Computed values

Ru at the coincidence interface of Rh(111) with β-Si3N4(0001), one solute atom per 1.56 nm², matched at 25:3 surface cells, rotated by 30°, Si3N4 strained by 2% and 2% by DFT-r2SCAN (remark: not checked against measurements; an idealized interface, with no sites tried inside the Si3N4; the host has moments that may be an artifact; the fracture surfaces are metastable; includes a transfer of charge that parted faces wouldn't have) → surface segregation energy, substitutional solute in bulk Rh to the Si3N4 fracture surface, negative if bound 1.38 eV
solute Ta at the coherent Rh(111)/Ru(0001) heterointerface, one solute atom per 0.75 nm², matched at 1:1 surface cells, rotated by 0°, Ru strained by -0.6% and -0.6% by DFT-r2SCAN (remark: not checked against measurements; an idealized interface, with no sites tried inside the Ru; the host has moments that may be an artifact; the conductor would break within itself first) → surface segregation energy, substitutional solute in bulk Rh to the Rh fracture surface, negative if bound -0.40 eV
Sn at the Rh(111)/TiN(111) coincidence interface with N-terminated TiN, one solute atom per 1.00 nm², matched at 16:13 surface cells, rotated by 13.9°, TiN strained by -0.4% and -0.4% by DFT-r2SCAN (remark: not checked against measurements; an idealized interface, with no sites tried inside the TiN; the host has moments that may be an artifact) → surface segregation energy, substitutional solute in bulk Rh to the Rh fracture surface, negative if bound -1.47 eV